DFT results

O dangling bond (backed by one Si) with F in place of the O near the interface of SiO2 on Si(110), 5.8 Å into the amorphous SiO2 from interface 1 / HSE06 hybrid DFT (remark: one site in one model; shallow levels aren't counted) / stable charge across the gap of Si: 0.00 e